Computed values

Formula & Space group & Method & Compression modulus [GPa] \\
\hline
Ti2Ta2In & #166 & r²SCAN & 134 \\
Ba2PdH4 & #62 & r2SCAN+rVV10 & 43 \\